{"formula": "NbWSe3Te", "sg": "Pm", "xc": "PBE+D3(BJ)", "electronic density of states near the Fermi level (within about 0.4 eV) [states/eV per atom]": 0.425}
{"formula": "trigonal CuGaSSe(11-20)", "sg": "P3m1", "case": "5.9 Å film", "xc": "PBE", "calculated Eg^dir [eV]": 0.805, "lab value": "bulk CuGaSSe (I-42d): optical gap 1.92 eV (temperature not clearly stated, probably 77 K, absorption)"}
{"formula": "MgCO3", "sg": "Pnma", "xc": "LDA", "calculated Eg^dir [eV]": 4.324}
{"formula": "tetragonal LaIrGe3(100)", "sg": "I4mm", "case": "8.9 Å film", "xc": "r2SCAN", "electronic density of states near the Fermi level (within about 0.2 eV) [states/eV per atom]": 0.436}
{"formula": "tetragonal MnNbO4(100)", "sg": "I-4m2", "case": "3.9 Å film", "xc": "PBE", "electron affinity [eV]": 5.52}
{"formula": "WC-type MoP(11-20)", "case": "9.7 Å film", "xc": "PBEsol", "electronic density of states near the Fermi level (within about 0.2 eV) [states/eV per atom]": 0.898}
{"formula": "BaPbHfZrO6", "sg": "Pmmm", "xc": "r2SCAN", "remark": "doubtful", "conduction-band effective mass [m0]": 0.67}
{"formula": "As", "sg": "Cmce", "case": "sheet, 4 layers", "xc": "PBEsol+D3(BJ)", "electronic density of states near the Fermi level (within about 0.2 eV) [states/eV per atom]": 0.080}
{"formula": "Mg2Cd2HgTeSe4", "sg": "C2", "case": "(100) surface, 19.4 Å film", "xc": "PBEsol", "remark": "doubtful: the cells may differ in a second way, such as a distortion that only some of them made, so their differences needn't come from the stated change", "surface formation energy [J m⁻²]": 0.65}
{"formula": "orthorhombic Al5PAs3Sb", "sg": "Imm2", "xc": "r2SCAN", "remark": "doubtful: it includes the strain energy of another functional's geometry", "ΔEf [eV atom⁻¹]": -0.54}
{"formula": "rhombohedral MgGeBr6", "sg": "R3", "case": "freestanding sheet, 1 layer", "xc": "r2SCAN", "remark": "doubtful", "harmonic mean of the directional hole effective masses [m0]": 0.967}
{"formula": "tetragonal NbRu2Al", "sg": "P4/mmm", "xc": "PBE", "θD^el [K]": 472.5}
{"formula": "beta-TaNO", "sg": "P21/c", "case": "(001) surface, 10.3 Å film", "xc": "PBE", "calculated bandgap energy [eV]": 1.86, "lab value": "bulk TaNO (P21/c): band gap 2.29 eV"}
{"formula": "GaAlN2", "sg": "R-3m", "case": "(11-20) surface, 5.9 Å film", "xc": "LDA", "workfunction [eV]": 5.00}
{"formula": "trigonal Ga3Al3As5Sb", "sg": "P3m1", "case": "neutral aluminum self-interstitial (Al_i), 36-atom cell", "xc": "PBE+D3", "remark": "doubtful", "total spin moment per cell [μ_B]": 0.151, "highest spin magnetic moment among all atomic sites [μ_B]": 0.010}
{"formula": "triclinic Y2TaNbO8", "sg": "P1", "xc": "MACE-MPA-0 (machine-learned potential)", "transverse elastic wave velocity in the polycrystal [km s⁻¹]": 3.309, "θD^el [K]": 474.9}
{"formula": "orthorhombic ZnSiN2", "sg": "Pna21", "xc": "HSE06", "calculated bandgap energy [eV]": 5.16}
{"formula": "LaTaO4", "sg": "Cmc21", "case": "(010) surface, 7.5 Å film", "xc": "PBE", "surface formation energy [J m⁻²]": 0.64}
{"formula": "trigonal Sn4TeS3Se4", "sg": "P3m1", "xc": "revPBE+D3(BJ)", "remark": "doubtful: it relaxed to a cell whose proportions differ from the given one's by over 8%", "volume [Å3/atom]": 24.9}
{"formula": "monoclinic Hf3ZrS8", "sg": "P2/m", "case": "freestanding sheet, 1 layer", "xc": "PBE+D3(BJ)", "mean nearest-neighbour (NN) spacing [angstrom]": 2.547, "out-of-plane distance between the outermost atoms [angstrom]": 2.923, "cell parameter a [angstrom]": 3.628, "cell length b [angstrom]": 12.55}
{"formula": "Janus PtSSe", "sg": "P3m1", "case": "freestanding sheet, 1 layer", "xc": "optB88-vdW", "remark": "doubtful", "ionization potential (IP) [eV]": 6.48}
{"formula": "trigonal In2GaP3", "sg": "P3m1", "case": "magnesium incorporated on the indium sublattice (Mg_In) (site 2 of 2), 1 in 8", "xc": "BLYP+D3", "remark": "doubtful: it includes the strain energy of another functional's geometry", "energy of substitution [eV]": -0.72}
{"formula": "rhombohedral PtTe", "sg": "R-3m", "case": "antimony incorporated on the tellurium sublattice (Sb_Te), under +1% of biaxial strain in the (0001) plane, 1 in 14", "xc": "MS2", "electronic density of states near the Fermi level (within about 0.4 eV) [states/eV per atom]": 0.438}
{"formula": "rutile VO2", "sg": "P42/mnm", "case": "(100) surface, 4.6 Å film", "xc": "LDA", "remark": "doubtful: it includes the strain energy of another functional's geometry", "surface formation energy [J m⁻²]": 1.21}
{"formula": "tetragonal La3PTe2(110)", "sg": "I4/mmm", "case": "12.7 Å film", "xc": "PBE+D3", "workfunction [eV]": 2.97}
{"formula": "B2 MnPd", "sg": "Pm-3m", "case": "(110) surface, 13.0 Å film", "xc": "PBEsol", "remark": "not the ground state", "electronic density of states near the Fermi level (within about 0.2 eV) [states/eV per atom]": 0.503, "spin polarization P close to the Fermi level [%]": -36.12}
{"formula": "trigonal WMoC(11-20)", "sg": "P3m1", "case": "6.1 Å film", "xc": "PET-MAD-S 1.6 (machine-learned potential)", "surface formation energy [J m⁻²]": 3.30}
{"formula": "tetragonal CeGa2Al2(100)", "sg": "I4/mmm", "case": "4.2 Å film", "xc": "PBE", "remark": "doubtful", "electronic density of states near the Fermi level (within about 0.2 eV) [states/eV per atom]": 2.225, "spin polarization P close to the Fermi level [%]": 69.17}
{"formula": "Hf4SiCN2", "sg": "C2/m", "case": "neutral C interstitial, 24-atom cell, from the pure elements", "xc": "PBE", "E_form [eV]": 0.76}
{"formula": "hcp K(0001)", "sg": "P63/mmc", "case": "15.6 Å film", "xc": "PBE", "surface formation energy [J m⁻²]": 0.11, "lab value": "K (bcc, Im-3m): mean surface energy 0.149 J/m²"}
{"formula": "NaV3O8", "sg": "P21/m", "case": "neutral O interstitial, 48-atom cell", "xc": "HSE03", "calculated widest band gap in the vicinity of the Fermi level [eV]": 2.507, "calculated gap between the highest occupied and lowest unoccupied levels [eV]": 2.507}
{"formula": "trigonal Al3PAs2(11-20)", "sg": "P3m1", "case": "4.0 Å film", "xc": "r2SCAN", "calculated bandgap energy [eV]": 2.34}